Calculated properties

| compound | symmetry | theory | density of states within about 0.2 eV of the Fermi level [states/eV per atom] |
|---|---|---|---|
| TiV5Sn2 | P-4m2 | r²SCAN+SOC | 1.427 |